amorphous Al₂O₃ with 7.2×10¹⁴ OH/cm², reaction O-H* + MoO2Br2 → O-MoO2Br* + HBr at a full inhibitor layer of aniline (bound by aniline + OH* → C6H6N* + H2O; 4.5 per nm²), 1.11 nm² cell, gas at 10 Pa
functional: transition-state theory on HSE06-D3(BJ)//r2SCAN+rVV10
remark: not checked against measurements; from a constrained structure, not a true saddle; one patch of a glass that a learned potential made; the slab has a lower form; the top may be a constrained point on the way into the layer; with estimated vibrations
log10 of the rate constant of the reaction from the adsorbed state in s⁻¹ (400 °C): 1.1

amorphous SiO₂ with 4.1×10¹⁴ OH/cm², reaction [CHO2]* + HfCp(NMe2)3 → NMe2* + [CHO2]Hf(C5H5)(NMe2)2 (HfCp(NMe2)3 = (cyclopentadienyl)tris(dimethylamido)hafnium) at a full inhibitor layer of HCOOH (bound by HCOOH + OH* → CHO2* + H2O; 4.1 per nm²), less one molecule per cell,, 1.45 nm² cell, gas at 10 Pa
functional: transition-state theory on ωB97M-V//r2SCAN+rVV10
remark: not checked against measurements; from a constrained structure, not a true saddle; one patch of a glass that a learned potential made; the slab has a lower form; with estimated vibrations
log10 of the rate constant of the reaction from the adsorbed state in s⁻¹ (250 °C): 3.4